Computed values

| compound | symmetry | case | method | remark | result |
|---|---|---|---|---|---|
| Na6CrFeSi2C2O14 | Pm | - | r2SCAN+rVV10 | not the ground state | energy of formation -2.24 eV/atom |
| MgAg2GeS4 | Pmn2_1 | tin substitutional on germanium, 1 in 4 | PET-OMat-S (machine-learned potential) | - | substitution energy -0.04 eV |
| Ni4AuGa3 | P4/mmm | neutral missing gold atom, 32-atom cell, from the pure elements | DFT (r2SCAN) | - | defect formation energy 1.20 eV |
| CuBiO3 | - | slab model of the (100) surface, about 10 Å thick (on the ordered crystal's own axes) | hybrid DFT (HSE06) | - | density of states within about 0.2 eV of the Fermi level 0.304 states/eV per atom |
| Sr3CoC3PN2 | Pm | - | r2SCAN+rVV10 | - | hole mass (harmonic mean over directions) 2.480 m_e |
| ordered In0.5Ga0.5SbSeTe2 | Pm | - | rev-vdW-DF2 | - | energy of formation -0.21 eV/atom |
| IrNiO4 | - | slab model of the (010) surface, about 12 Å thick ({110} on the underlying tetragonal axes), with S for the outermost O | PBEsol+DMFT | - | largest lasting moment of a d shell in the paramagnet 1.304 μB; largest instantaneous moment of a d shell 1.618 μB |
| ordered Sn0.375Ge0.5625Si0.0625 | Cm | neutral missing tin atom (site 1 of 6), 32-atom cell, from the pure elements | DFT (LDA) | doubtful: a label or description may not fit the structure that was computed | defect formation energy 1.24 eV |
| Zr4Ti3N7 | P-1 | iron substitutional on titanium (site 2 of 2), 1 in 6 | DFT-PBEsol | - | density of states within about 0.4 eV of the Fermi level 0.368 states/eV per atom; spin polarisation near the Fermi level -9.67 %; net spin moment of the cell 3.003 μB; largest spin moment on one atom 2.880 μB |
| ordered GaAs0.6Sb0.4 | Cm | neutral missing antimony atom, 30-atom cell, from the pure elements | hybrid DFT (HSE06) | doubtful: it includes the strain energy of another functional's geometry | defect formation energy 3.13 eV |
| ordered Mg0.25Cd0.25Zn0.5O | I-4m2 | (100)-oriented surface, 11.1 Å film | hybrid DFT (HSE06) | - | electron affinity 3.19 eV |
| Sc2Si3 | Fdd2 | tantalum substitutional on scandium, 1 in 12 | HISS | - | density of states within about 0.4 eV of the Fermi level 0.271 states/eV per atom |